{"compound": "rhombohedral Zn3Mg2SSe4", "space_group": "R3m", "system": "(11-20) surface plane, 6.0 Å slab", "method": "HSE", "VBM depth below vacuum [eV]": 6.46}